monoclinic Ac2HgO8Os [No. 12] by r2SCAN shifted to the HSE06 gap -> refractive index n_b at 589 nm 2.83, principal refractive index at 589 nm (axis inclined 32° to c) 2.94, refractive index at 589 nm in a direction 37° from the a axis 3.26
rhombohedral ordered Rb1.5Li1.5As [No. 166] by r2SCAN+rVV10 shifted to the HSE06 gap -> n_⊥c (λ = 589 nm) 2.92, refractive index n in the crystallographic c direction at λ = 589 nm 2.84